RPA@r2SCAN predicts that TaNi₂Si₂ in I4/mmm, tetragonal has a formation energy from the elements of -0.42 eV per atom.

RPA@r2SCAN predicts that TiSeHI in R3m has a formation energy from the elements of -0.80 eV per atom.

r²SCAN gives K₂ThSnSe₄ in P2/m, monoclinic a formation energy from the elements of -1.49 eV per atom.

RPA@r2SCAN predicts that BaInGeH in P3m1, trigonal has a formation energy from the elements of -0.51 eV per atom.

MS-PBEl gives Ba₂AgMg in Amm2, orthorhombic a formation energy from the elements of -0.14 eV per atom.

r2SCAN+D3(BJ) gives AgAuCdGeTe₄ in I4̄, tetragonal (remark: doubtful: it includes the strain energy of another functional's geometry) a formation energy from the elements of -0.15 eV per atom.

optB88-vdW predicts that CaCu₂ in Imma, orthorhombic (remark: doubtful: it includes the strain energy of another functional's geometry) has a formation energy from the elements of -0.22 eV per atom.

vdW-DF3-opt2 predicts that PdPtAgGa in I4/mmm, tetragonal has a formation energy from the elements of -0.42 eV per atom.

MACE-MPA-0 (machine-learned potential) predicts that Zr₄AgZn in P4/mmm, tetragonal has a formation energy from the elements of -0.15 eV per atom.

r2SCAN+rVV10 gives CdPb₃S₃Se in Pmmm, orthorhombic (remark: doubtful: it includes the strain energy of another functional's geometry) a formation energy from the elements of -0.68 eV per atom.

LDA gives Si3Sn in Pm-3m a formation energy from the elements of 0.55 eV per atom.

AM05 gives Ta₃Nb₃As₃SbP₂ in C2, monoclinic (remark: doubtful: it includes the strain energy of another functional's geometry) a formation energy from the elements of -0.64 eV per atom.

SevenNet-0 (machine-learned potential) gives AuBiO₂ in C2/m, monoclinic a formation energy from the elements of -0.79 eV per atom.

LDA gives Cu₂SnCl₆ in R3̄, rhombohedral a formation energy from the elements of -0.93 eV per atom.

r²SCAN predicts that Ba₂PtAgN in P4/mmm, tetragonal has a formation energy from the elements of -0.57 eV per atom.

SOGGA predicts that Ca₆MgCd₃In₂ in I4mm, tetragonal has a formation energy from the elements of -0.34 eV per atom.